First-principles data

* Zr$_{4}$SnSiC$_{2}$ (P$\bar{6}$m2): r²SCAN unscreened Drude plasma energy 4.00 eV, minimum Drude plasma frequency over polarization directions 2.26 eV, lowest bulk plasmon energy 18.18 eV, solar absorptivity of the opaque material 46 %, luminous transmittance T$_{lum}$ for a 10 nm thin film 27 %, width of the energy range where the principal components of Re ε differ in sign 0.00 eV